First-principles data

Calculations on the recoil ejection of Cl from the surface of (110) surface of tungsten, initially bare, with 4.7 chlorine atoms added per square nanometer (topmost Cl, bonded to 3 W atoms of the slab, initial velocity along the outward normal, 0.85 nm² supercell, T = 0 K) with r²SCAN molecular dynamics (remark: not checked against measurements) yield an outward kinetic energy left to the Cl once it has escaped (estimated after a recoil of 4.457 eV) of 0.13 eV and an outward kinetic energy left to the Cl once it has escaped (estimated after a recoil of 6.263 eV) of 1.96 eV.
With scalar-relativistic Hartree-Fock, we obtain for an isolated pair of neutral Mn and Ga atoms (lowest electronic state found, relative to the separate atoms) (remark: not checked against measurements) an interaction energy (2 Å apart) of 2.447 eV and an interaction energy (2.2 Å apart) of 1.175 eV.
With r²SCAN+rVV10, we obtain for polar orthorhombic (Pca21) HfO2 with Ca on 3.12% of the cation sites and compensating vacancies on 1.56% of the O sites ((111) growth plane, +2% biaxial strain, disorder represented by a single quasi-random Hf31CaO63 supercell) (remark: not checked against measurements) a lattice constant a of 5.282 Å, a lattice constant b of 5.065 Å and a lattice constant c of 5.094 Å.
Calculations on gaseous TeCl(OiPr) (name: chloro(isopropoxo)tellurium) with ωB97M-V//ωB97X-D3(BJ) yield a Te 5p share of the extra electron's orbital in the relaxed anion of 86 %, a Cl 3p share of the extra electron's orbital in the relaxed anion of 9 % and a root-mean-square radius of the extra electron's orbital in the relaxed anion of 1.8 Å.
With harmonic transition-state theory on RPBE//rev-vdW-DF2, we obtain for the formation of iPr-amd* and SiH3* from SiH3N(C(CH3)(NCH(CH3)2))(CH(CH3)2)* on the (0001) surface of cobalt (iPr-amd: N,N'-diisopropylacetamidinate) (remark: the path may rise further; it probably has a faster way to split; only an estimate, as no saddle converged; further bonds break past the saddle) a log10 of the backward rate constant in s⁻¹ (300 °C, per site at unit coverages) of -2.7 and a log10 of the reaction probability per collision from the gas (300 °C) of -20.4.
With PBE0-D3(BJ)//ωB97X-D3(BJ), we obtain for the electron-impact fragmentation of PH2(NCO) gas into the cation PH(NCO)⁺ and the atomic anion H⁻ (remark: not checked against measurements) a thermochemical threshold energy at 0 K of 11.19 eV.
With r²SCAN+rVV10, we obtain for Si2Cl6 adsorbed on β-Si3N4(0001) with 6.0 NH2 and 6.0 NH per nm² (coverage 0.67 per nm², intact) a deformation energy of the surface of 1.08 eV, a deformation energy of the adsorbate of 2.90 eV, an interaction energy of the deformed adsorbate and surface of -4.76 eV and a nonlocal dispersion term of the adsorption energy of -0.58 eV.
Calculations on CoB (space group Pnma) (r2SCAN structure, axes b < c < a) with r²SCAN + Boltzmann transport with a constant mean free path (remark: this method missed its lab check; it has a gap, or nearly one, in some functional, so may be no metal; the bands' parts of the mean Hall coefficient nearly cancel, so unequal scattering could change even its sign) yield an ordinary weak-field Hall coefficient at 295 K (negative if electron-like) (field along a) of -12.6 ×10⁻¹⁰ m³/C, an ordinary weak-field Hall coefficient at 295 K (negative if electron-like) (field along b) of -29.3 ×10⁻¹⁰ m³/C, an ordinary weak-field Hall coefficient at 295 K (negative if electron-like) (field along c) of 34.0 ×10⁻¹⁰ m³/C and an ordinary weak-field Hall coefficient at 295 K (negative if electron-like) (averaged over directions) of -2.63 ×10⁻¹⁰ m³/C.
With HSE06 on r²SCAN geometries, we obtain for an O atom (bonded to 2 In, 1 Ga and 1 Zn; to 1 In, 1 Ga and 1 Zn without the defect; 3.80 Å from the defect) at an O vacancy holding one H (charge -1; as H on metal; the missing O was bonded to 3 In and 1 Zn; nearest metals In at 2.2 Å, In at 2.2 Å, Zn at 2.3 Å, In at 2.3 Å and Ga at 3.2 Å) in non-crystalline In–Ga–Zn oxide with [In]:[Ga]:[Zn] = 4:2:3 (remark: such values missed their lab check; a learned potential made the glass; it may ionize in a larger cell; metals trap two of the electrons, and in HSE06 such forms are almost never as stable as charge +1) a quadrupole coupling C_Q of ¹⁷O of -2.78 MHz.
Calculations on an O vacancy with added 2 F (charge +2; 0.9 Å into the amorphous HfO2 from the interface; nearest its centre are O at 0.8 Å, Hf at 1.8 Å and F at 1.9 Å) in a stack of a-HfO2/a-InGaZnO4 stack with PBEsol on HSE06 geometries (remark: atoms' shifts narrowly missed their lab check; one small model of the interface; includes a wider rearrangement of the stack; atoms move off their sites) yield an initial-state O 1s binding-energy shift caused by the defect (one atom 4.0 Å from the defect's centre, the higher in value of 2 sorts there) of 0.18 eV, an initial-state In 3d binding-energy shift caused by the defect (one atom 4.1 Å from the defect's centre) of 0.02 eV, an initial-state O 1s binding-energy shift caused by the defect (one atom 4.1 Å from the defect's centre) of -0.18 eV, an initial-state O 1s binding-energy shift caused by the defect (one atom 4.4 Å from the defect's centre) of -0.03 eV, an initial-state O 1s binding-energy shift caused by the defect (one atom 4.9 Å from the defect's centre) of 0.34 eV and an initial-state O 1s binding-energy shift caused by the defect (one atom 5.2 Å from the defect's centre) of 0.24 eV.
Calculations on the W(OH) + OH dissociation channel of the isolated W(OH)2 molecule with B2GP-PLYP-D3(BJ)//ωB97X-D3(BJ) (remark: not checked against measurements; a ground state's spin is unsure) yield a bond dissociation energy at 0 K of 5.52 eV.
Calculations on the gas-phase dissociation SnH(vinyl)⁻ → SnH⁻ + C2H3 with ωB97M-V//ωB97X-D3(BJ) (remark: not checked against measurements) yield a dissociation energy at 0 K of 2.70 eV.
With HSE06-D3(BJ)//r²SCAN+rVV10, we obtain for the reaction N-H* + SiCl4 → N-SiCl3* + HCl on amorphous Si2N2O with 1.7 NH2, 3.4 OH and 3.4 NH per nm² (1.18 nm² cell) (remark: not checked against measurements; its edge-sharing tetrahedra may be unusually reactive; one patch of a glass that a learned potential made; the adsorbed by-product has given its proton to another atom; the slab has a lower form) a reaction energy (from the separated reactants to the adsorbed products) of -1.07 eV and a desorption energy of the gaseous product of 0.84 eV.
With DD-RSH-CAM, we obtain for Zn_Ga in alpha-Ga2O3 a distance from the Zn atom to its nearest neighbour, O (charge +1) of 1.91 Å, a displacement of the Zn atom from the lattice site (charge +1) of 0.33 Å, a distance from the Zn atom to its nearest neighbour, O (charge -1) of 1.99 Å and a displacement of the Zn atom from the lattice site (charge -1) of 0.12 Å.
Calculations on the gas-phase dissociative ionization e⁻ + SnF4(SMe2) → SnF3(SMe2)⁺ + F + 2 e⁻ with PBE0-D3(BJ)//ωB97X-D3(BJ) (remark: not checked against measurements) yield a thermochemical threshold energy at 0 K of 11.91 eV.
With r²SCAN+rVV10, we obtain for a Ga atom (bonded to 3 C, and to O of the surface) of intact adsorbed GaMe3 on α-quartz SiO2(0001) surface at a geminal hydroxyl coverage of 9.7 nm⁻² (adsorbed at an areal density of 0.70/nm²) a shortest bond length Ga-C of 1.96 Å, a longest bond length Ga-C of 2.00 Å, a bond length Ga-O (to the surface) of 2.23 Å and a height above the adsorbate-free surface's top heavy atom of 2.0 Å.
With DFT-PBEsol, we obtain for polar orthorhombic (Pca21) HfO2 with La on 6.25% of the cation sites and compensating vacancies on 1.56% of the O sites (coherently strained (001) film, -1% biaxial, disorder represented by one Hf30La2O63 quasirandom cell, single ferroelectric domain, 1-axis long, 3-axis parallel to the fluorite-referenced polarization) (remark: not checked against measurements) an elastic constant C44 of 87 GPa, an elastic constant C55 of 85 GPa and an elastic constant C66 of 121 GPa.
Calculations on a Ga atom (bonded to 4 O; 3.52 Å from the defect) at interstitial H (charge +1; as a hydroxyl; nearest metals Ga at 2.3 Å, In at 2.4 Å, Ga at 2.5 Å, Ga at 2.8 Å and In at 3.0 Å) in amorphous In-Ga-Zn oxide (In:Ga:Zn = 2:1:1) with DFT-r2SCAN (remark: such values missed their lab check; a learned potential made the glass) yield a quadrupole coupling C_Q of ⁷¹Ga of -20.2 MHz and a field-gradient asymmetry η of 0.53.
With LDA on r²SCAN geometries, we obtain for the γ-line for a rigid shift of 1/3[-12-10] on the (10-10) plane of ZnO (space group P63mc) (interplanar spacing at the slip plane 1.83 Å, 3% compressive strain normal to the slip plane, work against the constant normal stress included) (remark: not checked against measurements) a unstable stacking fault energy (relaxed only along the normal) of 1182 mJ/m².
With scalar-relativistic Hartree-Fock, we obtain for the isolated neutral C–Rh diatomic system (spin treatment: unrestricted, state: lowest found) (remark: unlike r2SCAN's) a net number of unpaired spins (0.2 Å apart) of 3.
With r²SCAN+rVV10, we obtain for a free-standing rock-salt (Fm-3m) MgO(210) slab with 5 cation layers (adsorbate-free) (remark: the same calculation in HSE06 missed its lab check; the k-mesh can miss a band edge) an ionisation energy (from the bulk band edge, mean of both faces) of 5.34 eV.
Calculations on O on B's site in free-standing monolayer h-BN with r²SCAN+rVV10 (remark: the same atoms are lower as another defect; depends on the cell's size; not checked against measurements) yield a formation energy when neutral (from O2 gas and α-B) of 7.75 eV.
With rev-vdW-DF2, we obtain for solid Ti2(OiPr)4Cl4 (2 formula units per primitive cell of the P21/c molecular crystal) (remark: this method missed its lab check on differences between like compounds; melting and decomposition are ignored; this method overstates metal-organics' vapor pressures, on average over tenfold; a very soft mode may overstate the entropy and pressure; this functional's sublimation energies depend on the pseudopotentials) a log10 of the vapor pressure in Pa (-25 °C) of -2.2, a log10 of the vapor pressure in Pa (25 °C) of 1.5, a log10 of the vapor pressure in Pa (75 °C) of 4.1 and a sublimation temperature at a vapor pressure of 1 Torr of 309 K.
Calculations on a Ga atom (bonded to 4 O; 2.90 Å from the defect) at interstitial H (charge -1; as H on metal; nearest metals Ga at 1.7 Å, Zn at 1.8 Å, Ga at 2.9 Å, Zn at 2.9 Å and Ga at 3.2 Å) in amorphous InGaZnO4 with LAK on r²SCAN geometries (remark: such values missed their lab check; a learned potential made the glass; usually not the lowest form at this charge; the sign means little, as η is near 1) yield a quadrupole coupling C_Q of ⁷¹Ga of 14.6 MHz.
With ωB97M(2)//PBE0-D3(BJ), we obtain for the gas-phase reaction LaCp2(NEtMe) → LaCp2 + NEtMe (remark: not checked against measurements) a bond dissociation enthalpy at 298 K of 338.1 kJ/mol.
Calculations on the gas-phase ion-pair formation e⁻ + MnMe(CO) → MnMe⁻ + CO⁺ + e⁻ with ωB97M-V//ωB97X-D3(BJ) (remark: not checked against measurements; a structure keeps a stray imaginary mode) yield a thermochemical threshold energy at 0 K of 13.97 eV.
With r²SCAN+rVV10, we obtain for HI-adsorbed hydroxylated α-Al2O3 (0001) surface, 15.3 bridging OH groups/nm² (molecular adsorption, coverage 0.73 nm⁻²) (remark: at best metastable, as a reacted form is lower in r2SCAN+rVV10) a deformation energy of the surface of 0.02 eV, a deformation energy of the adsorbate of 0.00 eV, an interaction energy of the deformed adsorbate and surface of -0.45 eV, a nonlocal dispersion term of the adsorption energy of -0.17 eV, a zero-point energy change on adsorption of 0.04 eV and a highest harmonic wavenumber of the adsorbate of 2210 cm-1.
With transition-state theory on optB88-vdW//r²SCAN+rVV10, we obtain for the reaction [C2H3O2]* + HfCl4 → Cl* + [C2H3O2]HfCl3* at a full inhibitor layer of acetic acid (bound by AcOH + OH* → C2H3O2* + H2O; 6.7 per nm²), less one molecule per cell, on amorphous HfO2 with 6.7 OH per nm² (1.19 nm² cell, gas at 10 Pa) (remark: not checked against measurements; an unconfirmed saddle; in the adsorbed product the ligand only bridges to the surface; one patch of a glass that a learned potential made; the product can fall back, so it assumes a further step that takes 1 s; with estimated vibrations) a log10 of the net rate per site in s⁻¹, ignoring competing reactions (150 °C) of -3.4, a log10 of the net rate per site in s⁻¹, ignoring competing reactions (250 °C) of -2.2 and a log10 of the net rate per site in s⁻¹, ignoring competing reactions (350 °C) of -2.6.
Calculations on Si2H6 adsorbed on Mo/Si-terminated tetragonal MoSi2(110) with optB88-vdW//rev-vdW-DF2 (remark: the same calculation in rev-vdW-DF2 missed its lab check; an adsorbate has partly split) yield an adsorption energy (negative if bound) of -1.92 eV and a formation energy (against SiH4(g) and H2(g)) of -1.79 eV.
Calculations on interstitial Sc in diamond cubic Si (space group Fd-3m) (charge +2, spin 1/2, about C3v symmetry, nucleus: Sc with 10 Si at 2.49 to 2.83 Å, part of the defect and with the most spin) with r²SCAN on HSE06 geometries (remark: transition-metal guests' couplings missed their lab check; the orbital term is left out, and may be large) yield an isotropic ⁴⁵Sc hyperfine coupling a of 14.1 MHz and an axial ⁴⁵Sc hyperfine coupling b (A∥ = a + 2b) of 10.5 MHz.
With DFT-r2SCAN, we obtain for an O atom (bonded to 2 In and 2 Zn at 1.94 to 2.14 Å) in amorphous indium-zinc oxide (2:1 In:Zn) (quenched sample no. 1, free of defects) (remark: such values missed their lab check; a learned potential made the glass; the sign means little, as η is near 1) a quadrupole coupling C_Q of ¹⁷O of 2.33 MHz and a field-gradient asymmetry η of 0.98.
With rev-vdW-DF2//r²SCAN+rVV10, we obtain for the reaction BH3(g) → BH2* + H* (dissociative adsorption) at the two atoms of one dimer (bare Ge and bare Ge) on clean Ge(001)-2×1 (2.56 nm² cell) (remark: not checked against measurements) an adsorption energy before reaction (negative if bound) of -1.18 eV.